{"compound": "metathesis reaction TaH3Br2 + AlH3 → TaH4Br + AlH2Br in the gas phase", "method": "collision-limit rate theory on PW6B95-D3(BJ)//ωB97X-D3(BJ)", "remark": "not checked against measurements; no saddle was found, and the real rate may be far lower; the pair may be trapped as a complex", "upper limit to log₁₀ k at 100 °C (high-pressure limit, k in cm³ molecule⁻¹ s⁻¹)": -15.0, "upper limit to log₁₀ k at 200 °C (high-pressure limit, k in cm³ molecule⁻¹ s⁻¹)": -13.6, "upper limit to log₁₀ k at 300 °C (high-pressure limit, k in cm³ molecule⁻¹ s⁻¹)": -12.6, "upper limit to log₁₀ k at 400 °C (high-pressure limit, k in cm³ molecule⁻¹ s⁻¹)": -11.9}
{"compound": "gas-phase ligand exchange Ti(N(CH3)2)2Cl2 + AlH3 → TiH(N(CH3)2)2Cl + AlH2Cl", "method": "collision-limit rate theory on PW6B95-D3(BJ)//ωB97X-D3(BJ)", "remark": "not checked against measurements; no saddle was found, and the real rate may be far lower; one step's saddle wasn't found in DFT; the pair may be trapped as a complex", "upper limit to log₁₀ k at 100 °C (high-pressure limit, k in cm³ molecule⁻¹ s⁻¹)": -12.9, "upper limit to log₁₀ k at 200 °C (high-pressure limit, k in cm³ molecule⁻¹ s⁻¹)": -11.9, "upper limit to log₁₀ k at 300 °C (high-pressure limit, k in cm³ molecule⁻¹ s⁻¹)": -11.3, "upper limit to log₁₀ k at 400 °C (high-pressure limit, k in cm³ molecule⁻¹ s⁻¹)": -10.8}
{"compound": "metathesis reaction GaH2(C2H5) + AlH3 → GaH3 + AlH2(C2H5) in the gas phase", "method": "collision-limit rate theory on r²SCAN-D4//ωB97X-D3(BJ)", "remark": "not checked against measurements; no saddle was found, and the real rate may be far lower; the pair may be trapped as a complex", "upper limit to log₁₀ k at 100 °C (high-pressure limit, k in cm³ molecule⁻¹ s⁻¹)": -9.4, "upper limit to log₁₀ k at 200 °C (high-pressure limit, k in cm³ molecule⁻¹ s⁻¹)": -9.3, "upper limit to log₁₀ k at 300 °C (high-pressure limit, k in cm³ molecule⁻¹ s⁻¹)": -9.3, "upper limit to log₁₀ k at 400 °C (high-pressure limit, k in cm³ molecule⁻¹ s⁻¹)": -9.3}
{"compound": "metathesis reaction Ti(CH3)3I + Al(CH3)3 → Ti(CH3)4 + Al(CH3)2I in the gas phase", "method": "collision-limit rate theory on r²SCAN-D4//ωB97X-D3(BJ)", "remark": "not checked against measurements; no saddle was found, and the real rate may be far lower", "upper limit to log₁₀ k at 100 °C (high-pressure limit, k in cm³ molecule⁻¹ s⁻¹)": -13.8, "upper limit to log₁₀ k at 200 °C (high-pressure limit, k in cm³ molecule⁻¹ s⁻¹)": -12.8, "upper limit to log₁₀ k at 300 °C (high-pressure limit, k in cm³ molecule⁻¹ s⁻¹)": -12.1, "upper limit to log₁₀ k at 400 °C (high-pressure limit, k in cm³ molecule⁻¹ s⁻¹)": -11.7}
{"compound": "the gas-phase protolysis MoH(O)2Cl + H2 → MoH2(O)2 + HCl", "method": "collision-limit rate theory on CCSD(T)//ωB97X-D3(BJ)", "remark": "the same calculation in ωB97M-V missed its lab check on rates; no saddle was found, and the real rate may be far lower", "upper limit to log₁₀ k at 100 °C (high-pressure limit, k in cm³ molecule⁻¹ s⁻¹)": -28.4, "upper limit to log₁₀ k at 200 °C (high-pressure limit, k in cm³ molecule⁻¹ s⁻¹)": -24.2, "upper limit to log₁₀ k at 300 °C (high-pressure limit, k in cm³ molecule⁻¹ s⁻¹)": -21.5, "upper limit to log₁₀ k at 400 °C (high-pressure limit, k in cm³ molecule⁻¹ s⁻¹)": -19.5}
{"compound": "metathesis reaction RuF5 + TiCl4 → RuClF4 + TiCl3F in the gas phase", "method": "collision theory for hard spheres 5 Å across", "remark": "not checked against measurements; no saddle was found, and the real rate may be far lower; one step's saddle wasn't found in DFT", "upper limit to log₁₀ k at 100 °C (high-pressure limit, k in cm³ molecule⁻¹ s⁻¹)": -9.6, "upper limit to log₁₀ k at 200 °C (high-pressure limit, k in cm³ molecule⁻¹ s⁻¹)": -9.6, "upper limit to log₁₀ k at 300 °C (high-pressure limit, k in cm³ molecule⁻¹ s⁻¹)": -9.6, "upper limit to log₁₀ k at 400 °C (high-pressure limit, k in cm³ molecule⁻¹ s⁻¹)": -9.5}
{"compound": "gas-phase oxidative addition Ru(acac)2(CO) + SiH2Cl2 → RuH(SiHCl2)(acac)2(CO)", "system": "acac: acetylacetonate", "method": "collision-limit rate theory on PBE0-D3(BJ)//ωB97X-D3(BJ)", "remark": "the same calculation in ωB97M-V missed its lab check on rates; no saddle was found, and the real rate may be far lower; may be far slower at low pressure; a second search found a slower path, over a saddle; the bond is only partly broken in the product", "upper limit to log₁₀ k at 100 °C (high-pressure limit, k in cm³ molecule⁻¹ s⁻¹)": -9.6, "upper limit to log₁₀ k at 200 °C (high-pressure limit, k in cm³ molecule⁻¹ s⁻¹)": -9.5, "upper limit to log₁₀ k at 300 °C (high-pressure limit, k in cm³ molecule⁻¹ s⁻¹)": -9.5, "upper limit to log₁₀ k at 400 °C (high-pressure limit, k in cm³ molecule⁻¹ s⁻¹)": -9.5}
{"compound": "protolytic elimination of HF from TaF5 + CH3SH to form Ta(CH3S)F4 in the gas phase", "method": "collision-limit rate theory on r²SCAN-D4//ωB97X-D3(BJ)", "remark": "the same calculation in ωB97M-V missed its lab check on rates; no saddle was found, and the real rate may be far lower", "upper limit to log₁₀ k at 100 °C (high-pressure limit, k in cm³ molecule⁻¹ s⁻¹)": -19.1, "upper limit to log₁₀ k at 200 °C (high-pressure limit, k in cm³ molecule⁻¹ s⁻¹)": -17.1, "upper limit to log₁₀ k at 300 °C (high-pressure limit, k in cm³ molecule⁻¹ s⁻¹)": -15.8, "upper limit to log₁₀ k at 400 °C (high-pressure limit, k in cm³ molecule⁻¹ s⁻¹)": -14.9}
{"compound": "the gas-phase protolysis Cu(iPr-amd) + CH3CH(CH3)OH → Cu(CH3CH(CH3)O) + HiPr-amd", "system": "HiPr-amd: N,N'-diisopropylacetamidine, iPr-amd: N,N'-diisopropylacetamidinate", "method": "collision-limit rate theory on PBE0-D3(BJ)//ωB97X-D3(BJ)", "remark": "the same calculation in ωB97M-V missed its lab check on rates; no saddle was found, and the real rate may be far lower; the pair may be trapped as a complex", "upper limit to log₁₀ k at 100 °C (high-pressure limit, k in cm³ molecule⁻¹ s⁻¹)": -16.2, "upper limit to log₁₀ k at 200 °C (high-pressure limit, k in cm³ molecule⁻¹ s⁻¹)": -14.7, "upper limit to log₁₀ k at 300 °C (high-pressure limit, k in cm³ molecule⁻¹ s⁻¹)": -13.7, "upper limit to log₁₀ k at 400 °C (high-pressure limit, k in cm³ molecule⁻¹ s⁻¹)": -13.0}
{"compound": "gas-phase oxidative addition of SiH4 to RuH2(PF3)3 to form RuH3(SiH3)(PF3)3", "method": "collision theory for hard spheres 5 Å across", "remark": "not checked against measurements; no saddle was found, and the real rate may be far lower; one step's saddle wasn't found in DFT; may be far slower at low pressure", "upper limit to log₁₀ k at 100 °C (high-pressure limit, k in cm³ molecule⁻¹ s⁻¹)": -9.4, "upper limit to log₁₀ k at 200 °C (high-pressure limit, k in cm³ molecule⁻¹ s⁻¹)": -9.3, "upper limit to log₁₀ k at 300 °C (high-pressure limit, k in cm³ molecule⁻¹ s⁻¹)": -9.3, "upper limit to log₁₀ k at 400 °C (high-pressure limit, k in cm³ molecule⁻¹ s⁻¹)": -9.3}
{"compound": "protolytic elimination of HF from Nb(OH)3F2 + H2O to form Nb(OH)4F in the gas phase", "method": "collision-limit rate theory on PBE0-D3(BJ)//ωB97X-D3(BJ)", "remark": "the same calculation in ωB97M-V missed its lab check on rates; no saddle was found, and the real rate may be far lower", "upper limit to log₁₀ k at 100 °C (high-pressure limit, k in cm³ molecule⁻¹ s⁻¹)": -15.2, "upper limit to log₁₀ k at 200 °C (high-pressure limit, k in cm³ molecule⁻¹ s⁻¹)": -14.0, "upper limit to log₁₀ k at 300 °C (high-pressure limit, k in cm³ molecule⁻¹ s⁻¹)": -13.3, "upper limit to log₁₀ k at 400 °C (high-pressure limit, k in cm³ molecule⁻¹ s⁻¹)": -12.7}
{"compound": "protolytic elimination of HCl from Sc(NH2)Cl2 + NH3 to form Sc(NH2)2Cl in the gas phase", "method": "collision-limit rate theory on PW6B95-D3(BJ)//ωB97X-D3(BJ)", "remark": "the same calculation in ωB97M-V missed its lab check on rates; no saddle was found, and the real rate may be far lower; the pair may be trapped as a complex", "upper limit to log₁₀ k at 100 °C (high-pressure limit, k in cm³ molecule⁻¹ s⁻¹)": -24.7, "upper limit to log₁₀ k at 200 °C (high-pressure limit, k in cm³ molecule⁻¹ s⁻¹)": -21.4, "upper limit to log₁₀ k at 300 °C (high-pressure limit, k in cm³ molecule⁻¹ s⁻¹)": -19.1, "upper limit to log₁₀ k at 400 °C (high-pressure limit, k in cm³ molecule⁻¹ s⁻¹)": -17.6}
{"compound": "the gas-phase ligand exchange HfCl4 + Ga(CH3)3 → Hf(CH3)Cl3 + Ga(CH3)2Cl", "method": "collision-limit rate theory on ωB97M-V//ωB97X-D3(BJ)", "remark": "not checked against measurements; no saddle was found, and the real rate may be far lower", "upper limit to log₁₀ k at 100 °C (high-pressure limit, k in cm³ molecule⁻¹ s⁻¹)": -13.3, "upper limit to log₁₀ k at 200 °C (high-pressure limit, k in cm³ molecule⁻¹ s⁻¹)": -12.2, "upper limit to log₁₀ k at 300 °C (high-pressure limit, k in cm³ molecule⁻¹ s⁻¹)": -11.5, "upper limit to log₁₀ k at 400 °C (high-pressure limit, k in cm³ molecule⁻¹ s⁻¹)": -11.0}
{"compound": "metathesis reaction ZrHCl3 + AlH3 → ZrH2Cl2 + AlH2Cl in the gas phase", "method": "collision-limit rate theory on r²SCAN-D4//ωB97X-D3(BJ)", "remark": "not checked against measurements; no saddle was found, and the real rate may be far lower; the pair may be trapped as a complex", "upper limit to log₁₀ k at 100 °C (high-pressure limit, k in cm³ molecule⁻¹ s⁻¹)": -15.7, "upper limit to log₁₀ k at 200 °C (high-pressure limit, k in cm³ molecule⁻¹ s⁻¹)": -14.1, "upper limit to log₁₀ k at 300 °C (high-pressure limit, k in cm³ molecule⁻¹ s⁻¹)": -13.0, "upper limit to log₁₀ k at 400 °C (high-pressure limit, k in cm³ molecule⁻¹ s⁻¹)": -12.3}
{"compound": "the gas-phase protolysis Co(tmeda)Cl2 + H2O2 → Co(tmeda)(OOH)Cl + HCl", "system": "tmeda: tetramethylethylenediamine", "method": "collision-limit rate theory on PBE0-D3(BJ)//ωB97X-D3(BJ)", "remark": "the same calculation in ωB97M-V missed its lab check on rates; no saddle was found, and the real rate may be far lower", "upper limit to log₁₀ k at 100 °C (high-pressure limit, k in cm³ molecule⁻¹ s⁻¹)": -20.3, "upper limit to log₁₀ k at 200 °C (high-pressure limit, k in cm³ molecule⁻¹ s⁻¹)": -18.1, "upper limit to log₁₀ k at 300 °C (high-pressure limit, k in cm³ molecule⁻¹ s⁻¹)": -16.6, "upper limit to log₁₀ k at 400 °C (high-pressure limit, k in cm³ molecule⁻¹ s⁻¹)": -15.6}
{"compound": "Ir(Me-amd)(CO)2(g) + CH3OH(g) → Ir(CH3O)(CO)2(g) + HMe-amd(g)", "system": "HMe-amd: N,N'-dimethylacetamidine, Me-amd: N,N'-dimethylacetamidinate", "method": "collision-limit rate theory on PW6B95-D3(BJ)//ωB97X-D3(BJ)", "remark": "the same calculation in ωB97M-V missed its lab check on rates; no saddle was found, and the real rate may be far lower", "upper limit to log₁₀ k at 100 °C (high-pressure limit, k in cm³ molecule⁻¹ s⁻¹)": -25.4, "upper limit to log₁₀ k at 200 °C (high-pressure limit, k in cm³ molecule⁻¹ s⁻¹)": -21.6, "upper limit to log₁₀ k at 300 °C (high-pressure limit, k in cm³ molecule⁻¹ s⁻¹)": -19.1, "upper limit to log₁₀ k at 400 °C (high-pressure limit, k in cm³ molecule⁻¹ s⁻¹)": -17.3}
{"compound": "protolytic elimination of HF from Zr(NH2)F3 + NH3 to form Zr(NH2)2F2 in the gas phase", "method": "collision-limit rate theory on r²SCAN-D4//ωB97X-D3(BJ)", "remark": "the same calculation in ωB97M-V missed its lab check on rates; no saddle was found, and the real rate may be far lower", "upper limit to log₁₀ k at 100 °C (high-pressure limit, k in cm³ molecule⁻¹ s⁻¹)": -26.1, "upper limit to log₁₀ k at 200 °C (high-pressure limit, k in cm³ molecule⁻¹ s⁻¹)": -22.5, "upper limit to log₁₀ k at 300 °C (high-pressure limit, k in cm³ molecule⁻¹ s⁻¹)": -20.1, "upper limit to log₁₀ k at 400 °C (high-pressure limit, k in cm³ molecule⁻¹ s⁻¹)": -18.4}
{"compound": "protolytic elimination of HF from WO(NH2)F3 + NH3 to form WO(NH2)2F2 in the gas phase", "method": "collision-limit rate theory on PBE0-D3(BJ)//ωB97X-D3(BJ)", "remark": "the same calculation in ωB97M-V missed its lab check on rates; no saddle was found, and the real rate may be far lower", "upper limit to log₁₀ k at 100 °C (high-pressure limit, k in cm³ molecule⁻¹ s⁻¹)": -15.4, "upper limit to log₁₀ k at 200 °C (high-pressure limit, k in cm³ molecule⁻¹ s⁻¹)": -14.2, "upper limit to log₁₀ k at 300 °C (high-pressure limit, k in cm³ molecule⁻¹ s⁻¹)": -13.4, "upper limit to log₁₀ k at 400 °C (high-pressure limit, k in cm³ molecule⁻¹ s⁻¹)": -12.8}
{"compound": "protolytic elimination of HCl from In(OH)Cl2 + H2O to form In(OH)2Cl in the gas phase", "method": "collision-limit rate theory on PW6B95-D3(BJ)//ωB97X-D3(BJ)", "remark": "the same calculation in ωB97M-V missed its lab check on rates; no saddle was found, and the real rate may be far lower", "upper limit to log₁₀ k at 100 °C (high-pressure limit, k in cm³ molecule⁻¹ s⁻¹)": -21.4, "upper limit to log₁₀ k at 200 °C (high-pressure limit, k in cm³ molecule⁻¹ s⁻¹)": -18.9, "upper limit to log₁₀ k at 300 °C (high-pressure limit, k in cm³ molecule⁻¹ s⁻¹)": -17.2, "upper limit to log₁₀ k at 400 °C (high-pressure limit, k in cm³ molecule⁻¹ s⁻¹)": -16.0}
{"compound": "metathesis reaction NbF5 + Ga(CH3)3 → Nb(CH3)F4 + Ga(CH3)2F in the gas phase", "method": "collision-limit rate theory on ωB97M-V//ωB97X-D3(BJ)", "remark": "not checked against measurements; no saddle was found, and the real rate may be far lower", "upper limit to log₁₀ k at 100 °C (high-pressure limit, k in cm³ molecule⁻¹ s⁻¹)": -12.4, "upper limit to log₁₀ k at 200 °C (high-pressure limit, k in cm³ molecule⁻¹ s⁻¹)": -11.5, "upper limit to log₁₀ k at 300 °C (high-pressure limit, k in cm³ molecule⁻¹ s⁻¹)": -10.9, "upper limit to log₁₀ k at 400 °C (high-pressure limit, k in cm³ molecule⁻¹ s⁻¹)": -10.5}
{"compound": "gas-phase ligand exchange Co(tmeda)Cl2 + Al(C2H5)3 → Co(tmeda)(C2H5)Cl + Al(C2H5)2Cl", "system": "tmeda: tetramethylethylenediamine", "method": "collision-limit rate theory on r²SCAN-D4//ωB97X-D3(BJ)", "remark": "not checked against measurements; no saddle was found, and the real rate may be far lower; a second search found a slower path, over a saddle", "upper limit to log₁₀ k at 100 °C (high-pressure limit, k in cm³ molecule⁻¹ s⁻¹)": -11.7, "upper limit to log₁₀ k at 200 °C (high-pressure limit, k in cm³ molecule⁻¹ s⁻¹)": -11.1, "upper limit to log₁₀ k at 300 °C (high-pressure limit, k in cm³ molecule⁻¹ s⁻¹)": -10.7, "upper limit to log₁₀ k at 400 °C (high-pressure limit, k in cm³ molecule⁻¹ s⁻¹)": -10.5}
{"compound": "metathesis reaction Nb(CH3)Cl4 + Al(CH3)3 → Nb(CH3)2Cl3 + Al(CH3)2Cl in the gas phase", "method": "collision theory for hard spheres 5 Å across", "remark": "not checked against measurements; no saddle was found, and the real rate may be far lower; one step's saddle wasn't found in DFT", "upper limit to log₁₀ k at 100 °C (high-pressure limit, k in cm³ molecule⁻¹ s⁻¹)": -9.5, "upper limit to log₁₀ k at 200 °C (high-pressure limit, k in cm³ molecule⁻¹ s⁻¹)": -9.5, "upper limit to log₁₀ k at 300 °C (high-pressure limit, k in cm³ molecule⁻¹ s⁻¹)": -9.4, "upper limit to log₁₀ k at 400 °C (high-pressure limit, k in cm³ molecule⁻¹ s⁻¹)": -9.4}
{"compound": "the gas-phase ligand exchange CuI + BCl3 → CuCl + BCl2I", "method": "collision-limit rate theory on CCSD(T)//ωB97X-D3(BJ)", "remark": "not checked against measurements; no saddle was found, and the real rate may be far lower", "upper limit to log₁₀ k at 100 °C (high-pressure limit, k in cm³ molecule⁻¹ s⁻¹)": -18.2, "upper limit to log₁₀ k at 200 °C (high-pressure limit, k in cm³ molecule⁻¹ s⁻¹)": -16.2, "upper limit to log₁₀ k at 300 °C (high-pressure limit, k in cm³ molecule⁻¹ s⁻¹)": -14.9, "upper limit to log₁₀ k at 400 °C (high-pressure limit, k in cm³ molecule⁻¹ s⁻¹)": -14.0}
{"compound": "the gas-phase protolysis Ni(tmeda)Cl2 + HN(CH3)2 → Ni(N(CH3)2)(tmeda)Cl + HCl", "system": "tmeda: tetramethylethylenediamine", "method": "collision-limit rate theory on PBE0-D3(BJ)//ωB97X-D3(BJ)", "remark": "the same calculation in ωB97M-V missed its lab check on rates; no saddle was found, and the real rate may be far lower", "upper limit to log₁₀ k at 100 °C (high-pressure limit, k in cm³ molecule⁻¹ s⁻¹)": -31.4, "upper limit to log₁₀ k at 200 °C (high-pressure limit, k in cm³ molecule⁻¹ s⁻¹)": -27.0, "upper limit to log₁₀ k at 300 °C (high-pressure limit, k in cm³ molecule⁻¹ s⁻¹)": -24.1, "upper limit to log₁₀ k at 400 °C (high-pressure limit, k in cm³ molecule⁻¹ s⁻¹)": -22.0}
{"compound": "protolytic elimination of HI from TaH3I2 + H2 to form TaH4I in the gas phase", "method": "collision-limit rate theory on PW6B95-D3(BJ)//ωB97X-D3(BJ)", "remark": "the same calculation in ωB97M-V missed its lab check on rates; no saddle was found, and the real rate may be far lower", "upper limit to log₁₀ k at 100 °C (high-pressure limit, k in cm³ molecule⁻¹ s⁻¹)": -34.2, "upper limit to log₁₀ k at 200 °C (high-pressure limit, k in cm³ molecule⁻¹ s⁻¹)": -28.6, "upper limit to log₁₀ k at 300 °C (high-pressure limit, k in cm³ molecule⁻¹ s⁻¹)": -25.0, "upper limit to log₁₀ k at 400 °C (high-pressure limit, k in cm³ molecule⁻¹ s⁻¹)": -22.5}
{"compound": "the gas-phase ligand exchange TaF5 + Ga(CH3)3 → Ta(CH3)F4 + Ga(CH3)2F", "method": "collision-limit rate theory on r²SCAN-D4//ωB97X-D3(BJ)", "remark": "not checked against measurements; no saddle was found, and the real rate may be far lower", "upper limit to log₁₀ k at 100 °C (high-pressure limit, k in cm³ molecule⁻¹ s⁻¹)": -13.6, "upper limit to log₁₀ k at 200 °C (high-pressure limit, k in cm³ molecule⁻¹ s⁻¹)": -12.5, "upper limit to log₁₀ k at 300 °C (high-pressure limit, k in cm³ molecule⁻¹ s⁻¹)": -11.7, "upper limit to log₁₀ k at 400 °C (high-pressure limit, k in cm³ molecule⁻¹ s⁻¹)": -11.2}
{"compound": "protolytic elimination of HCl from ZrH3Cl + H2 to form ZrH4 in the gas phase", "method": "collision-limit rate theory on r²SCAN-D4//ωB97X-D3(BJ)", "remark": "the same calculation in ωB97M-V missed its lab check on rates; no saddle was found, and the real rate may be far lower", "upper limit to log₁₀ k at 100 °C (high-pressure limit, k in cm³ molecule⁻¹ s⁻¹)": -40.1, "upper limit to log₁₀ k at 200 °C (high-pressure limit, k in cm³ molecule⁻¹ s⁻¹)": -33.5, "upper limit to log₁₀ k at 300 °C (high-pressure limit, k in cm³ molecule⁻¹ s⁻¹)": -29.2, "upper limit to log₁₀ k at 400 °C (high-pressure limit, k in cm³ molecule⁻¹ s⁻¹)": -26.2}
{"compound": "protolytic elimination of HCl from Sn(OH)Cl + H2O to form Sn(OH)2 in the gas phase", "method": "collision-limit rate theory on ωB97M-V//ωB97X-D3(BJ)", "remark": "this method missed its lab check on rates; no saddle was found, and the real rate may be far lower", "upper limit to log₁₀ k at 100 °C (high-pressure limit, k in cm³ molecule⁻¹ s⁻¹)": -18.7, "upper limit to log₁₀ k at 200 °C (high-pressure limit, k in cm³ molecule⁻¹ s⁻¹)": -16.8, "upper limit to log₁₀ k at 300 °C (high-pressure limit, k in cm³ molecule⁻¹ s⁻¹)": -15.5, "upper limit to log₁₀ k at 400 °C (high-pressure limit, k in cm³ molecule⁻¹ s⁻¹)": -14.6}
{"compound": "gas-phase abstraction SiH(N(CH3)2)3 + Br → Si(N(CH3)2)3 + HBr", "method": "collision-limit rate theory on r²SCAN-D4//ωB97X-D3(BJ)", "remark": "no saddle was found, and the real rate may be far lower", "upper limit to log₁₀ k at 100 °C (high-pressure limit, k in cm³ molecule⁻¹ s⁻¹)": -9.5, "upper limit to log₁₀ k at 200 °C (high-pressure limit, k in cm³ molecule⁻¹ s⁻¹)": -9.5, "upper limit to log₁₀ k at 300 °C (high-pressure limit, k in cm³ molecule⁻¹ s⁻¹)": -9.4, "upper limit to log₁₀ k at 400 °C (high-pressure limit, k in cm³ molecule⁻¹ s⁻¹)": -9.4}
{"compound": "gas-phase oxidative addition of HI to Mo(CH2CHCHCH2)2 to form MoH(CH2CHCHCH2)2I", "method": "collision theory for hard spheres 5 Å across", "remark": "not checked against measurements; no saddle was found, and the real rate may be far lower; needs a change of spin, so may be far slower; another path, which needs no crossing of spins, may set the rate; may be far slower at low pressure", "upper limit on log10 of the high-pressure limiting rate coefficient in cm³ molecule⁻¹ s⁻¹ for the singlet channel at 100 °C": -9.6, "upper limit on log10 of the high-pressure limiting rate coefficient in cm³ molecule⁻¹ s⁻¹ for the singlet channel at 200 °C": -9.6, "upper limit on log10 of the high-pressure limiting rate coefficient in cm³ molecule⁻¹ s⁻¹ for the singlet channel at 300 °C": -9.5, "upper limit on log10 of the high-pressure limiting rate coefficient in cm³ molecule⁻¹ s⁻¹ for the singlet channel at 400 °C": -9.5}
{"compound": "protolytic elimination of HCl from ScCl3 + PH3 to form Sc(PH2)Cl2 in the gas phase", "method": "collision-limit rate theory on PBE0-D3(BJ)//ωB97X-D3(BJ)", "remark": "the same calculation in ωB97M-V missed its lab check on rates; no saddle was found, and the real rate may be far lower", "upper limit to log₁₀ k at 100 °C (high-pressure limit, k in cm³ molecule⁻¹ s⁻¹)": -29.4, "upper limit to log₁₀ k at 200 °C (high-pressure limit, k in cm³ molecule⁻¹ s⁻¹)": -24.9, "upper limit to log₁₀ k at 300 °C (high-pressure limit, k in cm³ molecule⁻¹ s⁻¹)": -21.9, "upper limit to log₁₀ k at 400 °C (high-pressure limit, k in cm³ molecule⁻¹ s⁻¹)": -19.8}
{"compound": "metathesis reaction Hf(C2H5)2F2 + Zn(C2H5)2 → Hf(C2H5)3F + Zn(C2H5)F in the gas phase", "method": "collision-limit rate theory on CCSD(T)//ωB97X-D3(BJ)", "remark": "not checked against measurements; no saddle was found, and the real rate may be far lower; one step's saddle wasn't found in DFT", "upper limit to log₁₀ k at 100 °C (high-pressure limit, k in cm³ molecule⁻¹ s⁻¹)": -28.3, "upper limit to log₁₀ k at 200 °C (high-pressure limit, k in cm³ molecule⁻¹ s⁻¹)": -24.4, "upper limit to log₁₀ k at 300 °C (high-pressure limit, k in cm³ molecule⁻¹ s⁻¹)": -21.8, "upper limit to log₁₀ k at 400 °C (high-pressure limit, k in cm³ molecule⁻¹ s⁻¹)": -20.0}